At the r2SCAN+rVV10 level, TlAgMoS4 [I-4] shows a formation energy of -0.45 eV/atom.
According to r2SCAN, MgMoCo [Pm] (remark: the magnetic order is undecided) has a net magnetic moment of 0.60 μB/atom.
According to r2SCAN, Tl4SiO4 (thallium(I) orthosilicate) [I-4] has a net magnetic moment of 0.00 μB/atom.
According to r2SCAN+U, a La4Cr4O11(21-2) slab [P2/c] has a surface energy of 1.40 J/m2.